Simulation summary

| Formula | Symmetry | Case | Theory | V/N [Å^3/atom] |
|---|---|---|---|---|
| Ca2Cu6P5 | I4/mmm | -0.8% biaxial strain in the (001) plane | CHGNet 0.3.0 (machine-learned potential) | 15 |